Simulation summary

K2PbCdCl6 [P4mm]
functional: r²SCAN+rVV10 shifted to the HSE06 gap
refractive index at long wavelengths: 1.79
electronic permittivity: 3.20
refractive index at 589 nm: 1.84
birefringence at long wavelengths: 0.019
birefringence at 589 nm: 0.031
Abbe number: 19

Ag2CdSnSe3S [Cm]
functional: r²SCAN+rVV10
electrons per atom (filled shells, Sn 5p): 2.0
electrons per atom (filled shells, Se 4p): 4.8
band centre from the valence band top (filled shells, Se 4p): -2.86 eV
electrons per atom (filled shells, S 3p): 4.9
band centre from the valence band top (filled shells, S 3p): -3.31 eV

RbZnRuBr6 [P312]
functional: r²SCAN+rVV10
site moments (Ru): 0.75 μB

TmRuB2 [Pnma]
functional: DFT-r2SCAN
states at the Fermi level: 0.59 per eV per atom

Mg2Ru5SiP2 [P4/mbm]
functional: DFT-r2SCAN
interband ε2 (0.5 eV): 42
interband ε2 (0.75 eV): 27
interband ε2 (1 eV): 14
interband ε2 (1.25 eV): 13
interband ε2 (1.5 eV): 14
interband ε2 (2 eV): 13

Y2Ir2Zn3 [C2/m]
functional: DFT-r2SCAN
states at Fermi level with spin-orbit coupling: 0.46 per eV per atom
cohesive energy with spin-orbit coupling: 4.26 eV/atom

Cu2InSn [Pmm2]
functional: DFT-r2SCAN
unscreened plasma energy of free electrons: 6.12 eV
least unscreened plasma energy over polarisations: 5.81 eV
lowest plasmon: 12.44 eV
plasmonic quality −ε1/ε2 at 633 nm: 0.94
sunlight absorbed by an opaque piece: 22 %
daylight through a 10 nm film: 19 %

Sr4AlRuO8 [Cmmm]
functional: DFT-r2SCAN
electron mass (along a): 6.0 m_e
electron mass (along c): 6.9 m_e
electron mass (along b): 9.1 m_e